Calculated properties

| Compound | Symmetry | Functional | Calculated energy gap [eV] |
|---|---|---|---|
| La2ZrZn | P4mm | r²SCAN | 0.00 |